At the DFT (PBEsol) level, Pca2₁ HfO2 with 6.25% Ti on the cation sites (polar-phase (111) in-plane lattice, ε∥ = +2%, this phase in its lowest-energy epitaxial orientation, single quasirandom Hf30Ti2O64 supercell) (remark: not checked against measurements) shows a minimum pseudocubic lattice parameter of 5.036 Å, a median of the three pseudocubic lattice parameters of 5.055 Å and a longest pseudocubic axis of 5.280 Å.